First-principles data

HISS predicts that a Si dangling bond (backed by three Si, a model of the Pb1 centre) with Al in place of the Si near the interface of SiO2 on Si(001) (0.7 Å into the Si from interface 2) (remark: one site in one model; shallow levels aren't counted) has a defect charge stable across the Si bandgap of 0.00 e.